formula, space group, theory, computed DD-RSH-CAM minimum direct gap minus fundamental gap [eV]
ZrSiO4, I41/amd, DD-RSH-CAM with spin-orbit coupling, 0.33